Computed values

| Compound | System | Theory | Remark | Binding energy referenced to interstitial fluorine 6.6 Å inside the silicon (positive when bound, Fermi level at the silicon valence band edge) [eV] | BE vs. interstitial F at depth 6.6 Å in Si (EF at Si midgap, positive = bound) [eV] | Energy cost of moving the bound F to an interstitial site 6.6 Å into the Si when the Fermi level lies at the Si conduction band minimum (CBM) [eV] |
|---|---|---|---|---|---|---|
| Si dangling bond (backed by three Si) with added F near the interface of HfO2/SiO2 on Si(001) (model 2) | depth 0.8 Å in the Si, upper (001) face against SiO2, interface 1 | r2SCAN | one site in one model; the site was built around H, so may be tight; a lower structure may be missing; not checked against measurements | 2.59 | 2.96 | 2.87 |